DFT results

| Compound | System | Method | Result |
|---|---|---|---|
| transition state of the gas-phase ligand exchange Ru(acac)2(CO)2 + BH3 → RuH(acac)(CO)2 + BH2OC(CH3)(CHC(CH3)(O)) | singlet path, step 2 of 2; acac: acetylacetonate | ωB97X-D3(BJ) | magnitude of ν_imag 56 cm-1; sum of Hirshfeld charges on the atoms of the first reactant 0.07 e |
| transition state for conversion of MoO2Cl2 and CH3SH into MoO2(CH3S)Cl and HCl by homogeneous vapor-phase protonolysis | along the singlet reaction coordinate | ωB97X-D3(BJ) | magnitude of ν_imag 365 cm-1; sum of Hirshfeld charges on the atoms of the first reactant -0.10 e |
| saddle point on the gas-phase oxygen-transfer path from Mo(CH2CHCHCH2)2 + N2O to MoO(CH2CHCHCH2)2 + N2 | along the singlet reaction coordinate | ωB97X-D3(BJ) | magnitude of ν_imag 201 cm-1; molybdenum–nitrogen interatomic distance (shorter additional reactant–reactant bond) 1.93 Å; Mayer BO (Mo-N, shorter additional reactant–reactant bond) 0.77; molybdenum–nitrogen interatomic distance (longer additional reactant–reactant bond) 2.70 Å; MBO(Mo–N) for the longer additional inter-reactant bond 0.53; sum of Hirshfeld charges on the atoms of the first reactant 0.46 e |
| transition state of the gas-phase silylation Ru(Me-amd)2(CO)2 + SiH2Cl2 → Ru(Me-amd)(SiHCl2)(CO)2 + HMe-amd | singlet path; HMe-amd: N,N'-dimethylacetamidine, Me-amd: N,N'-dimethylacetamidinate | ωB97X-D3(BJ) | magnitude of ν_imag 34 cm-1; ruthenium–hydrogen interatomic distance for the additional bond joining the reactants 1.71 Å; Mayer bond order of the additional Ru–H bond between the two reactants 0.38; nitrogen–silicon interatomic distance for the additional bond joining the reactants 2.03 Å; Mayer bond order of the additional N–Si bond between the two reactants 0.53; sum of Hirshfeld charges on the atoms of the first reactant 0.22 e |
| the first transition state in the aqueous cleavage of the Si-O bond of SiH(SiH3)2-OH (a cluster model of silicon) by F⁻ | 3 further explicit waters, etchant at 1 mol/L, associative path; at this point: Si-F forms | B3LYP-D4/C-PCM | magnitude of the imaginary frequency ν‡ 81 cm-1 |
| the transition state of the gas-phase reaction Hf(MeCp)2(CH3)2 + Si(OH)(CH3)(OSiH3)2 → Hf(OSi(CH3)(OSiH3)2)(MeCp)2(CH3) + CH4 | singlet path; second reactant: a molecular model of a silanol beside a methyl; surface modeled: a low-k organosilicate | ωB97X-D3(BJ) | magnitude of ν_imag 316 cm-1; hafnium–hydrogen interatomic distance for the additional bond joining the reactants 2.23 Å; Mayer bond order of the additional Hf–H bond between the two reactants 0.13; sum of Hirshfeld charges on the atoms of the first reactant 0.04 e |
| transition state of the gas-phase oxidative addition Rh(EtCp) + H2S → RhH(EtCp)(SH) | S = 1 pathway, step 2 of 2 | ωB97X-D3(BJ) | magnitude of ν_imag 515 cm-1; sum of Hirshfeld charges on the atoms of the first reactant 0.09 e; total spin population on the atoms of the first reactant 1.71 |
| transition state for conversion of SiHCl2OH and H2O into SiCl2(OH)2 and H2 by homogeneous vapor-phase protonolysis | along the singlet reaction coordinate | ωB97X-D3(BJ) | magnitude of ν_imag 1335 cm-1; silicon–hydrogen interatomic distance for the additional bond joining the reactants 1.85 Å; Mayer bond order of the additional Si–H bond between the two reactants 0.18; sum of Hirshfeld charges on the atoms of the first reactant -0.16 e |
| transition state of the gas-phase silylation Rh(Me-amd)(CO)2 + Si2H6 → Rh(SiH3)(CO)2 + SiH3N(C(CH3)(NCH3))(CH3) | singlet path, step 2 of 2; Me-amd: N,N'-dimethylacetamidinate | ωB97X-D3(BJ) | magnitude of ν_imag 207 cm-1; rhodium–silicon interatomic distance for the additional bond joining the reactants 2.57 Å; Mayer bond order of the additional Rh–Si bond between the two reactants 0.41; sum of Hirshfeld charges on the atoms of the first reactant 0.17 e |
| transition state for gas-phase ligand exchange between Ta(CH3)3Cl2 and Ga(CH3)3 to give Ta(CH3)4Cl and Ga(CH3)2Cl | step 1 of 2 on the singlet surface | ωB97X-D3(BJ) | magnitude of ν_imag 15 cm-1; sum of Hirshfeld charges on the atoms of the first reactant 0.15 e |
| transition state of the gas-phase ligand exchange MoCp2Cl2 + AlH3 → MoHCpCl2 + AlH2Cp | S = 1 pathway, step 1 of 2 | ωB97X-D3(BJ) | magnitude of ν_imag 60 cm-1; molybdenum–aluminum interatomic distance for the additional bond joining the reactants 2.86 Å; Mayer bond order of the additional Mo–Al bond between the two reactants 0.38; sum of Hirshfeld charges on the atoms of the first reactant 0.10 e; total spin population on the atoms of the first reactant 1.94 |
| the transition state of the gas-phase protolysis Ta(NH2)I4 + NH3 → Ta(NH2)2I3 + HI | singlet path, step 1 of 2 | ωB97X-D3(BJ) | magnitude of ν_imag 68 cm-1; sum of Hirshfeld charges on the atoms of the first reactant -0.20 e |